Mg₃CoO₄ [Pm-3m] by r²SCAN -> site magnetic moment (max.) 2.48 μ_B, E(lowest non-FM order) − E(FM) -152.2 meV per magnetic atom
LiNiFeF₆ [C2/m] by PBE -> site magnetic moment (max.) 3.80 μ_B, saturation magnetic polarisation J_s 0.34 T, E(lowest non-FM order) − E(FM) -47 meV per magnetic atom
GdRh3 [P63/mmc] by r²SCAN (remark: the magnetic order is undecided) -> site magnetic moment (max.) 7.07 μ_B, saturation magnetic polarisation J_s 1.18 T, absolute spin polarisation at the Fermi level 3 %
NaCuMnTe2 [P63/mmc] by r²SCAN -> site magnetic moment (max.) 4.20 μ_B, saturation magnetic polarisation J_s 0.00 T, E(lowest non-FM order) − E(FM) -80 meV per magnetic atom